Computed values

[r2SCAN meta-GGA] orthorhombic SnCd2O4, (0 1 0) surface plane: adsorption energy of H on an anion = -0.49 eV
[r2SCAN meta-GGA] ReV3In12O28 [Imm2]: bulk modulus = 168 GPa
[r2SCAN meta-GGA] Ti3HfN4 [R-3m]: volume = 10.0 Å³/atom
[r2SCAN+rVV10] AuKSe [Cmcm], spin-paired calculation: formation energy = -0.80 eV/atom
[r2SCAN+rVV10] Zn15Cu2Ca2 [R-3m]: bulk modulus = 88 GPa
[r2SCAN+rVV10] NbSeOF7 [Pnma], (1 1 0) surface plane: surface energy = 0.17 J/m2
[r2SCAN meta-GGA] Ga4HgSb4Te [R3m]: electronic permittivity by r2SCAN = 15.82
[r2SCAN meta-GGA] spinel Ni2GeO4: magnetic moment = 0.00 μB/atom
[r2SCAN meta-GGA] HfTi5C3 [C2/m]: volume = 13.9 Å³/atom
[r2SCAN meta-GGA] CaTi4N6 [Cmcm], neutral N vacancy, N-rich: formation energy = 0.09 eV
[r2SCAN+rVV10] NiAs-type ScTe: volume = 25.4 Å³/atom
[r2SCAN+rVV10] HfZnF6 [Fm-3m]: magnetic moment = 0.00 μB/atom
[r2SCAN+rVV10] CuLa3SiS7 [P63], (30-31) surface plane (remark: perhaps lowered by a distortion): surface energy = 0.91 J/m2
[r2SCAN+rVV10] Ag2ZnSiTe4 [I-4]: density = 5.78 g/cm³, energy above competing phases = 0 meV/atom, cohesive energy = 3.03 eV/atom
[r2SCAN meta-GGA] Gd2OSeF2 [P63/m] (remark: the magnetic order is undecided): largest atomic moment = 6.87 μB, magnetisation = 0.00 T, lead of parallel spins over the best other order = -2 meV per magnetic atom
[r2SCAN+rVV10] GaS [R-3m], (0001) surface plane: ionization potential = 6.13 eV [experiment: GaS (P63/mmc): ionisation energy = 6.5 eV]